{"compound": "RbC4O3N2H4Cl", "space_group": "P21/c", "system": "face: (1 1 1)", "method": "DFT (r2SCAN)", "proportion of the equilibrium crystal habit covered by {111} faces [%]": 13}
{"compound": "ordered UGa0.5Al1.5", "space_group": "R-3m", "method": "DFT (r2SCAN)", "largest local moment [μ_B]": 2.12, "magnetization [T]": 0.00, "Fermi-level spin polarization magnitude [%]": 0.00, "lowest energy among non-FM spin configurations, referenced to FM [meV per magnetic atom]": -19}
{"compound": "Mo15Sn3Se19", "space_group": "P2_1/m", "method": "DFT (r2SCAN)", "B_0 [GPa]": 43}
{"compound": "Y2Ga3Al3B8O24", "space_group": "P1", "method": "DFT (r2SCAN)", "ΔE_f [eV per atom]": -2.84}
{"compound": "kawazulite (Bi2Te2Se)", "system": "Ni interstitial", "method": "r²SCAN+rVV10, against HSE06's band edges", "donor ionisation energy (E_C − E_D) [eV]": 0.28, "energy separation between the deepest defect level and the nearest band edge [eV]": 0.28}
{"compound": "CoCa3C4", "space_group": "C2/m", "system": "neutral C vacancy", "method": "DFT (r2SCAN)", "ΔM_tot per vacancy [μ_B]": 0.68}
{"compound": "CuNbN2", "space_group": "R-3m", "method": "DFT (r2SCAN)", "ΔE_f [eV per atom]": -0.58}
{"compound": "Sc3ZrO", "space_group": "P4/mmm", "method": "DFT (r2SCAN)", "B_0 [GPa]": 85}
{"compound": "AlRh5Mn6", "space_group": "Cmmm", "method": "DFT (r2SCAN)", "B_0 [GPa]": 157}
{"compound": "CdAu2Th2", "space_group": "P4/mbm", "method": "DFT (r2SCAN)", "ΔE_f [eV per atom]": -0.64}
{"compound": "Zn2CdTe3", "space_group": "Cc", "method": "hybrid DFT (HSE06)", "calculated minimum direct energy gap [eV]": 1.94, "calculated E_gap with SO coupling [eV]": 1.63}
{"compound": "SrO2", "space_group": "I4/mmm", "system": "(001) surface", "method": "DFT (r2SCAN)", "r2SCAN E_ads(CH4, molecular) [eV]": -0.11}
{"compound": "Bi2Ca3Sb", "space_group": "P6_3/mcm", "system": "face: (0 0 1)", "method": "r²SCAN+rVV10, with faces that a learned potential relaxed and DFT didn't", "5 nm particle formation energy from slabs optimized with a machine learning potential rather than DFT [eV per atom]": -0.819}
{"compound": "CuIrLa", "space_group": "Pnma", "method": "DFT (r2SCAN)", "r.m.s. velocity on the Fermi surface [10⁵ m/s]": 3.90, "plasma frequency along the a axis [eV]": 2.28, "b-axis plasma frequency [eV]": 2.77, "ω_p (E ∥ c) [eV]": 2.74}
{"compound": "Tl3Ca7N2", "space_group": "Cmmm", "method": "DFT (r2SCAN)", "B_0 [GPa]": 47}
{"compound": "CuSrSeF", "space_group": "P4/nmm", "method": "DFT (r2SCAN)", "ΔE_f [eV per atom]": -2.26}
{"compound": "Ti3Zn3C", "space_group": "Fd-3m", "method": "DFT (r2SCAN)", "ΔE_f [eV per atom]": -0.52}
{"compound": "chalcopyrite SnCdP2", "method": "hybrid DFT (HSE06)", "calculated minimum direct energy gap [eV]": 1.17, "calculated E_gap with SO coupling [eV]": 1.16, "mass density [g/cc]": 4.77, "decomposition energy (negative if stable) [meV atom⁻¹]": -17, "observed": "band gap 1.14 eV, band gap 1.23 eV (77 K, direct, A transition, photoluminescence), density 4.853 g/cm³ (chalcopyrite, X-ray)"}
{"compound": "Cu4La3Ge4", "space_group": "Immm", "method": "r²SCAN+rVV10", "magnetic moment per atom [μ_B/atom]": 0.00}
{"compound": "CdLi2SiTe4", "space_group": "I-42m", "method": "the study of doping limits (r²SCAN, against HSE06's band edges)", "n-type doping limit below the conduction band minimum [eV]": 0.80, "E_pin(p-type) − E_VBM [eV]": 0.71}
{"compound": "In3CuSc5", "space_group": "P6_3/mcm", "system": "(10-10) surface", "method": "r²SCAN+rVV10", "surface formation energy [J/m2]": 1.50}
{"compound": "ZnSe", "method": "r²SCAN+rVV10", "shallow-donor binding energy in the hydrogenic effective-mass approximation [meV]": 20.8, "hydrogenic donor radius [angstrom]": 37.1, "ε_static (point-charge screening)": 9.3}
{"compound": "WZr15Si16", "space_group": "Cm", "method": "DFT (r2SCAN)", "ΔE_f [eV per atom]": -0.90}
{"compound": "BeHg3Te4", "space_group": "I-42m", "method": "G0W0@r²SCAN (with r²SCAN's spin-orbit coupling added)", "calculated smallest direct gap from G0W0 with spin-orbit coupling [eV]": 0.65, "calculated difference between the direct and fundamental band gaps (G0W0+SOC) [eV]": 0.00}